Simulation summary

[HSE] BN in F-43m, C on N's site next to a vacancy of B, charge 0, spin 1, about C3v symmetry, nucleus: N with 4 B at 1.56 to 1.58 Å, 2.46 Å from the atom with the most spin, mean of 6 alike: ¹⁴N HFC principal value A_ii (lowest in magnitude) = 1.94 MHz, ¹⁴N HFC principal value A_ii (second largest in magnitude) = 1.96 MHz, ¹⁴N hyperfine A-tensor eigenvalue with the largest absolute value = 5.57 MHz, core contribution to A_iso(¹⁴N) = -1.09 MHz
[HSE] AlN, (C_N–Ga_Al) defect complex, charge +1, spin 1, about C1 symmetry, nucleus: N with 4 Al at 1.85 to 1.93 Å, 3.14 Å from the atom with the most spin: ¹⁴N HFC principal value A_ii (lowest in magnitude) = 0.30 MHz, ¹⁴N HFC principal value A_ii (second largest in magnitude) = 0.34 MHz, ¹⁴N hyperfine A-tensor eigenvalue with the largest absolute value = 5.32 MHz, core contribution to A_iso(¹⁴N) = -1.54 MHz
[HSE] wurtzite GaN in P63mc, Be on Ga's site next to a vacancy of N, charge +1, spin 1/2, about C3v symmetry, nucleus: N with 4 Ga at 1.90 to 1.98 Å, 1.9 Å from the atom with the most spin, mean of 6 alike (remark: this charge is never the stable one): ¹⁴N HFC principal value A_ii (lowest in magnitude) = 2.97 MHz, ¹⁴N HFC principal value A_ii (second largest in magnitude) = 3.01 MHz, ¹⁴N hyperfine A-tensor eigenvalue with the largest absolute value = 6.81 MHz, core contribution to A_iso(¹⁴N) = -1.11 MHz